Simulation summary

[RPBE//rev-vdW-DF2] reaction CH3NCH2* → CH3NCH* + H* on Si-terminated ZrSi2(021) (axes c < a < b) (remark: not checked against measurements): ΔE of reaction with adsorbates at infinite separation = -0.37 eV